First-principles data

Formula & Space group & Functional & Result & expt. \\
\hline
malayaite (CaO5SiSn) & - & r2SCAN & crystallographic density Dx 4.52 g/cm3; energy relative to the most stable decomposition products -3 meV atom⁻¹; E_coh 5.78 eV per atom & density 4.3 g/cm³ (malayaite) \\
NbS3-HP & P21/m & r2SCAN+rVV10 & crystallographic density Dx 4.16 g/cm3; energy relative to the most stable decomposition products -37 meV atom⁻¹; E_coh 4.97 eV per atom; DOS(EF) 0.11 per eV per atom & NbS3 (distorted ZrSe3 type, P-1): density 4.143 g/cm³ \\